Calculated properties

crystal	space group	system	functional	remark	result
Zn4SeS3	P-43m	Re(Zn), alloy with ordered site occupancies	HSE06 hybrid DFT	-	ZPL energy for electron capture by the +2 charge state 2.36 eV; Franck-Condon shift dFC for capture of an electron by a center of charge +2 0.27 eV; mean phonon energy ħω for electron capture at q = +2 30 meV; Huang–Rhys factor S (lower bound, electron capture, q = +2) 9.0; classical electron capture barrier ΔEb (initial charge +2) 3.97 eV; emission maximum assuming radiative electron capture by a center of charge +2 2.08 eV
silicon carbodiimide nitride	Aea2	Rh(C)	HSE06 hybrid DFT	-	no-phonon line energy for hole trapping by the defect in charge state -1 2.90 eV; structural relaxation energy after a defect of charge -1 captures a hole 1.21 eV; average phonon energy for hole capture in charge state -1 76 meV; lower bound on the Huang–Rhys factor S for hole capture in charge state -1 16.0; classical hole capture barrier (q = -1) 0.59 eV; emission maximum assuming radiative hole capture by a center of charge -1 1.69 eV
zinc-blende ZnS	F-43m	Pt(i)	r2SCAN with HSE06 band edges	a lower state may be missing	ZPL energy for electron capture by the +1 charge state 2.51 eV; Franck-Condon shift dFC for capture of an electron by a center of charge +1 0.31 eV; mean phonon energy ħω for electron capture at q = +1 34 meV; Huang–Rhys factor S (lower bound, electron capture, q = +1) 9.1; classical electron capture barrier ΔEb (initial charge +1) 3.88 eV; FWHM at 300 K of the luminescence from electron capture by a centre of charge +1 0.32 eV
Mg3CdTe4	P-43m	Ni(Mg), alloy with ordered site occupancies	DD-RSH-CAM	this method missed its lab check on levels	no-phonon line energy for hole trapping by the defect in charge state -1 3.19 eV; structural relaxation energy after a defect of charge -1 captures a hole 0.21 eV; average phonon energy for hole capture in charge state -1 24 meV; lower bound on the Huang–Rhys factor S for hole capture in charge state -1 8.6; classical hole capture barrier (q = -1) 10.69 eV; emission maximum assuming radiative hole capture by a center of charge -1 2.98 eV
hafnium zirconate	P-1	Li(Zr), alloy with ordered site occupancies	r2SCAN with HSE06 band edges + a polaron self-interaction correction	an unsure finite-size correction; a charge may not be stable	ZPL energy for electron capture by the -2 charge state 3.79 eV; Franck-Condon shift dFC for capture of an electron by a center of charge -2 1.27 eV; mean phonon energy ħω for electron capture at q = -2 52 meV; Huang–Rhys factor S (lower bound, electron capture, q = -2) 24.4; classical electron capture barrier ΔEb (initial charge -2) 1.25 eV; FWHM at 300 K of the luminescence from electron capture by a centre of charge -2 0.69 eV
GaAl3P4	P-43m	Si(P), alloy with ordered site occupancies	DD-RSH-CAM	this method missed its lab check on levels	ZPL energy for electron capture by the 0 charge state 1.72 eV; Franck-Condon shift dFC for capture of an electron by a center of charge 0 0.33 eV; mean phonon energy ħω for electron capture at q = 0 44 meV; Huang–Rhys factor S (lower bound, electron capture, q = 0) 7.7; classical electron capture barrier ΔEb (initial charge 0) 1.42 eV; emission maximum assuming radiative electron capture by a center of charge 0 1.38 eV
bromellite (beryllia)	-	W(Be)	DD-RSH-CAM	-	no-phonon line energy for hole trapping by the defect in charge state +1 5.95 eV; structural relaxation energy after a defect of charge +1 captures a hole 1.19 eV; average phonon energy for hole capture in charge state +1 105 meV; lower bound on the Huang–Rhys factor S for hole capture in charge state +1 11.3; classical hole capture barrier (q = +1) 4.72 eV; emission maximum assuming radiative hole capture by a center of charge +1 4.75 eV
HfSiO4	I41/amd	Sr on Hf's site	r2SCAN with HSE06 band edges + a polaron self-interaction correction	a charge may not be stable	ZPL energy for electron capture by the -1 charge state 5.88 eV; Franck-Condon shift dFC for capture of an electron by a center of charge -1 1.18 eV; mean phonon energy ħω for electron capture at q = -1 77 meV; Huang–Rhys factor S (lower bound, electron capture, q = -1) 15.2; classical electron capture barrier ΔEb (initial charge -1) 4.68 eV; FWHM at 300 K of the luminescence from electron capture by a centre of charge -1 0.75 eV
rhombohedral barium titanium oxide	R3m	W(Ti)	HSE06 hybrid DFT	-	no-phonon line energy for hole trapping by the defect in charge state +1 3.31 eV; structural relaxation energy after a defect of charge +1 captures a hole 1.11 eV; average phonon energy for hole capture in charge state +1 80 meV; lower bound on the Huang–Rhys factor S for hole capture in charge state +1 13.9; classical hole capture barrier (q = +1) 1.09 eV; emission maximum assuming radiative hole capture by a center of charge +1 2.20 eV
rhombohedral LaAlO3	R-3c	interstitial W	HSE06 hybrid DFT	a lower state may be missing; the guest may have taken a host atom's site; this method missed its lab check on levels	no-phonon line energy for hole trapping by the defect in charge state +4 2.77 eV; structural relaxation energy after a defect of charge +4 captures a hole 1.08 eV; average phonon energy for hole capture in charge state +4 84 meV; lower bound on the Huang–Rhys factor S for hole capture in charge state +4 13.0; classical hole capture barrier (q = +4) 0.66 eV; emission maximum assuming radiative hole capture by a center of charge +4 1.69 eV
MgZnO2	Pmc21	Cr on Zn's site, an ordered alloy	DD-RSH-CAM	this method missed its lab check on levels	ZPL energy for electron capture by the +2 charge state 3.53 eV; Franck-Condon shift dFC for capture of an electron by a center of charge +2 1.67 eV; mean phonon energy ħω for electron capture at q = +2 90 meV; Huang–Rhys factor S (lower bound, electron capture, q = +2) 18.6; classical electron capture barrier ΔEb (initial charge +2) 0.52 eV; emission maximum assuming radiative electron capture by a center of charge +2 1.86 eV
orthorhombic SBT	Cmc2_1	Cd(Ta)	r2SCAN with HSE06 band edges	-	ZPL energy for electron capture by the 0 charge state 2.52 eV; Franck-Condon shift dFC for capture of an electron by a center of charge 0 1.48 eV; mean phonon energy ħω for electron capture at q = 0 77 meV; classical electron capture barrier ΔEb (initial charge 0) 0.18 eV; FWHM at 300 K of the luminescence from electron capture by a centre of charge 0 0.83 eV
luzonite Ga3AlAs4	P-43m	Sr on Al's site, an ordered alloy	HSE06 hybrid DFT	a lower state may be missing; not checked against measurements	ZPL energy for electron capture by the 0 charge state 1.23 eV; Franck-Condon shift dFC for capture of an electron by a center of charge 0 0.12 eV; mean phonon energy ħω for electron capture at q = 0 22 meV; classical electron capture barrier ΔEb (initial charge 0) 2.53 eV; emission maximum assuming radiative electron capture by a center of charge 0 1.11 eV; FWHM at 300 K of the luminescence from electron capture by a centre of charge 0 0.19 eV
MgAl2O4 spinel	Fd-3m	Pt on Mg's site	DD-RSH-CAM	-	ZPL energy for electron capture by the +1 charge state 5.10 eV; Franck-Condon shift dFC for capture of an electron by a center of charge +1 1.17 eV; mean phonon energy ħω for electron capture at q = +1 93 meV; Huang–Rhys factor S (lower bound, electron capture, q = +1) 12.6; classical electron capture barrier ΔEb (initial charge +1) 3.29 eV; emission maximum assuming radiative electron capture by a center of charge +1 3.92 eV
rhombohedral Bi2Te3	R-3m	interstitial Ta	HSE06 hybrid DFT	a lower state may be missing; a charge may not be stable; this method missed its lab check on levels	ZPL energy for electron capture by the +4 charge state 0.56 eV; Franck-Condon shift dFC for capture of an electron by a center of charge +4 0.08 eV; emission maximum assuming radiative electron capture by a center of charge +4 0.49 eV; FWHM at 300 K of the luminescence from electron capture by a centre of charge +4 0.15 eV
sellaite (magnesium difluoride)	-	Nb(Mg)	r2SCAN with HSE06 band edges	an unsure finite-size correction	ZPL energy for electron capture by the +2 charge state 5.34 eV; Franck-Condon shift dFC for capture of an electron by a center of charge +2 1.71 eV; mean phonon energy ħω for electron capture at q = +2 70 meV; Huang–Rhys factor S (lower bound, electron capture, q = +2) 24.4; classical electron capture barrier ΔEb (initial charge +2) 1.92 eV; FWHM at 300 K of the luminescence from electron capture by a centre of charge +2 0.87 eV
Ga7AlAs8	F-43m	Pb(Ga), chemically ordered alloy, 4a site, 4 As neighbors, mean bond length 2.46 Å	r2SCAN with HSE06 band edges	this method missed its lab check on levels	no-phonon line energy for hole trapping by the defect in charge state 0 1.27 eV; structural relaxation energy after a defect of charge 0 captures a hole 0.14 eV; average phonon energy for hole capture in charge state 0 24 meV; lower bound on the Huang–Rhys factor S for hole capture in charge state 0 5.7; classical hole capture barrier (q = 0) 2.31 eV; FWHM at 300 K of the luminescence from hole capture by a centre of charge 0 0.21 eV
GaAlSb2	P-4m2	Ti(Al), alloy with ordered site occupancies	HSE06 hybrid DFT	this method missed its lab check on levels	no-phonon line energy for hole trapping by the defect in charge state -1 0.73 eV; structural relaxation energy after a defect of charge -1 captures a hole 0.06 eV; emission maximum assuming radiative hole capture by a center of charge -1 0.67 eV; FWHM at 300 K of the luminescence from hole capture by a centre of charge -1 0.13 eV
Al2SbAs	P-4m2	Li(Al), alloy with ordered site occupancies	DD-RSH-CAM	-	no-phonon line energy for hole trapping by the defect in charge state -2 0.77 eV; structural relaxation energy after a defect of charge -2 captures a hole 0.19 eV; average phonon energy for hole capture in charge state -2 37 meV; lower bound on the Huang–Rhys factor S for hole capture in charge state -2 5.1; classical hole capture barrier (q = -2) 0.45 eV; emission maximum assuming radiative hole capture by a center of charge -2 0.59 eV
α-quartz GeO2	P3121	Bi on Ge's site	r2SCAN with HSE06 band edges	this method missed its lab check on levels	no-phonon line energy for hole trapping by the defect in charge state -1 3.05 eV
Ga3AlP4	P-43m	Hf(Ga), alloy with ordered site occupancies	DD-RSH-CAM	this method missed its lab check on levels	no-phonon line energy for hole trapping by the defect in charge state 0 1.70 eV; structural relaxation energy after a defect of charge 0 captures a hole 0.09 eV; emission maximum assuming radiative hole capture by a center of charge 0 1.61 eV; FWHM at 300 K of the luminescence from hole capture by a centre of charge 0 0.16 eV
tungstic oxide	P2_1/c	As(W)	DD-RSH-CAM	this method missed its lab check on levels	ZPL energy for electron capture by the 0 charge state 1.94 eV; Franck-Condon shift dFC for capture of an electron by a center of charge 0 1.88 eV; mean phonon energy ħω for electron capture at q = 0 58 meV; Huang–Rhys factor S (lower bound, electron capture, q = 0) 32.4; classical electron capture barrier ΔEb (initial charge 0) 0.00 eV
orthorhombic perovskite lead zirconium oxide	Pbam	S(O), 4f site, 2-fold Zr coordination, mean distance 2.05 Å	r2SCAN with HSE06 band edges	an unsure finite-size correction; a lower state may be missing	ZPL energy for electron capture by the +6 charge state 2.71 eV; Franck-Condon shift dFC for capture of an electron by a center of charge +6 1.11 eV; mean phonon energy ħω for electron capture at q = +6 47 meV; classical electron capture barrier ΔEb (initial charge +6) 0.58 eV; FWHM at 300 K of the luminescence from electron capture by a centre of charge +6 0.63 eV
ScAl7N8	Cm	Li(Al), chemically ordered alloy, 2a site, 4 N neighbors, mean bond length 1.91 Å	r2SCAN with HSE06 band edges + a polaron self-interaction correction	a lower state may be missing	ZPL energy for electron capture by the -1 charge state 3.35 eV; Franck-Condon shift dFC for capture of an electron by a center of charge -1 0.63 eV; mean phonon energy ħω for electron capture at q = -1 72 meV; Huang–Rhys factor S (lower bound, electron capture, q = -1) 8.7; classical electron capture barrier ΔEb (initial charge -1) 2.93 eV; FWHM at 300 K of the luminescence from electron capture by a centre of charge -1 0.54 eV